Simulation summary

CsSnI<sub>3</sub> (caesium tin iodide) (P4/mbm, tetragonal)
functional: r2SCAN+rVV10
density: 4.57 g/cm³
energy above competing phases: 20 meV/atom
cohesive energy: 2.77 eV/atom

KNbS<sub>2</sub> (P6<sub>3</sub>/mmc, hexagonal)
functional: DFT-r2SCAN
lowest frequency by r2SCAN among the optical phonons at the zone's centre and the waves that double the cell: 34 cm⁻¹

ScTaNi₂Si₂ (Pmn2₁)
functional: DFT-r2SCAN
volume: 14 Å³/atom

InZrS3Cl (P21/m)
functional: DFT-HSE06
calculated least direct gap: 2.06 eV

ScAl2C2 (P-3m1)
functional: DFT-r2SCAN
net magnetic moment: 0.0 μB/atom

CdZnGeS4 (I-4)
functional: AMSET (r2SCAN's bands fitted to HSE06's, with spin-orbit coupling)
Seebeck coefficient with 10¹⁹ holes per cm³ at 300 K by AMSET: 401 μV/K
rate at which polar phonons scatter holes in the pure crystal at 300 K: 106.2 per ps
share of polar phonons in the pure crystal's scattering of holes at 300 K: 87 %

Cu<sub>2</sub>BeSiS<sub>4</sub> (I-42m, tetragonal), temperature: 300, mass of: Be, mass: 65.4
functional: Boltzmann equation in r2SCAN, with Be's mass set to 65.4
share of the lattice thermal conductivity that is tunnelling between modes at 300 K by the Boltzmann equation in r2SCAN, with one element's mass changed: 1 %
share of the heat-carrying phonons' scattering that is by four-phonon collisions at 300 K by the Boltzmann equation in r2SCAN, with one element's mass changed: 12 %
free path beyond which half of the heat is carried at 300 K by the Boltzmann equation in r2SCAN, with one element's mass changed: 192.5 nm

Cs2Se3S2 (Cmc21)
functional: DFT-HSE06
calculated least direct gap: 2.06 eV